DFT results

r2SCAN+rVV10 with HSE06 band edges gives Ir(001) on Pb-ended PbTiO3(100) (tetragonal perovskite structure) an electron barrier of 1.63 eV.

r2SCAN+rVV10 with HSE06 band edges predicts that a hexagonal Cd(10-10) contact to cubic BP(100), fit 2 (remark: this method failed a lab check: a barrier's change between two metals on one substrate) has an electron barrier of 1.33 eV and a hole barrier of 0.621 eV.

r2SCAN+rVV10 with HSE06 band edges gives a cubic YZn(110) contact to hexagonal GaN(11-20) (remark: this method failed a lab check: a barrier's change between two metals on one substrate) an electron barrier of 1.14 eV and a hole barrier of 2.06 eV.

r2SCAN+rVV10 with HSE06 band edges gives a cubic TiN(100) contact to rhombohedral KSmS2(10-14) (remark: this method failed a lab check: a barrier's change between two metals on one substrate; 4f levels left out) an electron barrier of 0.402 eV and a hole barrier of 2.69 eV.

r2SCAN+rVV10 with HSE06 band edges gives a fcc Al(100) contact to orthorhombic Ba5Sb4(100) (remark: this method failed a lab check: a barrier's change between two metals on one substrate) an electron barrier of 0.210 eV and a hole barrier of 0.504 eV.

r2SCAN+rVV10 with HSE06 band edges gives Pm-3m NdCd(100) on P63mc GaN(11-20) (remark: this method failed a lab check: a barrier's change between two metals on one substrate; 4f levels left out) an electron barrier of 1.41 eV and a hole barrier of 1.79 eV.

r2SCAN+rVV10 with HSE06 band edges gives a fcc Au(111) contact to orthorhombic CaNb2O4(010) (remark: this method failed a lab check: a barrier's change between two metals on one substrate) an electron barrier of 2.06 eV and a hole barrier of 0.0319 eV.

r2SCAN+rVV10 with HSE06 band edges predicts that a hexagonal FeSn(0001) contact to hexagonal GaN(10-10) (remark: this method failed a lab check: a barrier's change between two metals on one substrate) has an electron barrier of 1.28 eV and a hole barrier of 1.91 eV.

r2SCAN+rVV10 with HSE06 band edges predicts that single-layer PtTe2 on a Pt(111) electrode (remark: this method failed a lab check: a barrier's change between two contacts, against spectra) has an electron barrier of 0.994 eV and a hole barrier of -0.343 eV.

r2SCAN+rVV10 with HSE06 band edges gives monolayer α-In2Se3 (tetrahedral In down) on Al(111) (remark: this method failed a lab check: a barrier's change between two contacts, against spectra) an electron barrier of 0.211 eV and a hole barrier of 1.33 eV.

r2SCAN+rVV10 with HSE06 band edges predicts that a cubic Ir(100) contact to tetragonal BaWO4(112), fit 4 (remark: this method failed a lab check: a barrier's change between two metals on one substrate) has an electron barrier of 2.47 eV and a hole barrier of 3.75 eV.

r2SCAN+rVV10 with HSE06 band edges gives P41212 Ti5Si4(001) on Fm-3m MgO(100) (remark: this method failed a lab check: a barrier's change between two metals on one substrate) an electron barrier of 2.61 eV and a hole barrier of 4.08 eV.

r2SCAN+rVV10 with HSE06 band edges gives a cubic TbHg(100) contact to hexagonal InN(10-10) (remark: this method failed a lab check: a barrier's change between two metals on one substrate; 4f levels left out) an electron barrier of -1.15 eV and a hole barrier of 1.83 eV.

r2SCAN+rVV10 with HSE06 band edges gives a cubic Ir(111) contact to trirutile MgSb2O6(101) (remark: this method failed a lab check: a barrier's change between two metals on one substrate) an electron barrier of 0.804 eV and a hole barrier of 2.47 eV.

r2SCAN+rVV10 with HSE06 band edges gives Pt(001) on HfSiO4(101) (zircon structure) an electron barrier of 4.29 eV.

r2SCAN+rVV10 with HSE06 band edges gives Fm-3m Al(111) on P63/mmc SrIn2P2(0001) (remark: this method failed a lab check: a barrier's change between two metals on one substrate) an electron barrier of 0.872 eV and a hole barrier of 0.130 eV.